Calculated properties

r2SCAN+rVV10 run on monoclinic (P21/c) Hf0.5Zr0.5O2 with Ge on 6.25% of the cation sites, clamped to the polar phase's (111) plane at +2% biaxial strain, in its own lowest orientation, one quasi-random Hf15Zr15Ge2O64 cell (remark: not checked against measurements) finished: shortest pseudocubic lattice parameter = 4.949 Å, intermediate pseudo-cubic cell parameter = 5.141 Å, pseudocubic long-axis length = 5.284 Å
r2SCAN+rVV10 run on monoclinic Hf₀.₅Zr₀.₅O₂ (P21/c) alloyed with Ti at 12.5% of the metal sites, polar-phase (111) in-plane lattice, ε_∥ = 0%, this phase in its lowest-energy epitaxial orientation, single quasirandom Hf₁₄Zr₁₄Ti₄O₆₄ supercell (remark: not checked against measurements; the monoclinic phase is strongly distorted) finished: shortest pseudocubic lattice parameter = 5.039 Å, intermediate pseudo-cubic cell parameter = 5.140 Å, pseudocubic long-axis length = 5.377 Å
r²SCAN run on monoclinic Hf₀.₅Zr₀.₅O₂ (P21/c) alloyed with Ti at 6.25% of the metal sites, no applied stress, one SQS realization with cell contents Hf₁₅Zr₁₅Ti₂O₆₄ (remark: not checked against measurements) finished: shortest pseudocubic lattice parameter = 5.115 Å, intermediate pseudo-cubic cell parameter = 5.183 Å, pseudocubic long-axis length = 5.303 Å
r2SCAN+rVV10 run on antipolar orthorhombic ZrO₂ (space group Pbca) in which yttrium and cerium substitute for 6.25% and 3.12% of the cations, respectively, and 1.56% of the oxygen sites are left empty to compensate, no applied stress, one SQS realization with cell contents Zr₂₉Y₂CeO₆₃ finished: shortest pseudocubic lattice parameter = 5.070 Å, intermediate pseudo-cubic cell parameter = 5.131 Å, pseudocubic long-axis length = 5.277 Å
r²SCAN run on t-Hf₀.₅Zr₀.₅O₂:Co (P42/nmc) with 9.38% Co on the cation sublattice and 4.69% charge-compensating V_O on the O sublattice, no applied stress, one SQS realization with cell contents Zr₁₅Hf₁₄Co₃O₆₁ (remark: not checked against measurements) finished: shortest pseudocubic lattice parameter = 5.074 Å, intermediate pseudo-cubic cell parameter = 5.082 Å, pseudocubic long-axis length = 5.168 Å
DFT-LDA run on tetragonal (P42/nmc) Hf0.5Zr0.5O2 with C on 6.25% of the cation sites, stress-free, one quasi-random Hf15Zr15C2O64 cell (remark: not checked against measurements; the tetragonal cell is distorted, and is tetragonal only on average) finished: shortest pseudocubic lattice parameter = 5.036 Å, intermediate pseudo-cubic cell parameter = 5.039 Å, pseudocubic long-axis length = 5.120 Å
r2SCAN+rVV10 run on antipolar Pbca phase of Hf₀.₅Zr₀.₅O₂ with Y substituted on 6.25% of the cation sites and 1.56% of the O sites vacant for charge compensation, polar-phase (001) in-plane lattice, ε_∥ = -1%, this phase in its lowest-energy epitaxial orientation, single quasirandom Hf₁₅Zr₁₅Y₂O₆₃ supercell (remark: not checked against measurements) finished: shortest pseudocubic lattice parameter = 5.004 Å, intermediate pseudo-cubic cell parameter = 5.118 Å, pseudocubic long-axis length = 5.210 Å
GGA-PBEsol run on antipolar orthorhombic HfO₂ (space group Pbca) in which yttrium and silicon substitute for 12.5% and 6.25% of the cations, respectively, and 3.12% of the oxygen sites are left empty to compensate, no applied stress, one SQS realization with cell contents Hf₂₆Y₄Si₂O₆₂ (remark: not checked against measurements) finished: shortest pseudocubic lattice parameter = 5.026 Å, intermediate pseudo-cubic cell parameter = 5.055 Å, pseudocubic long-axis length = 5.255 Å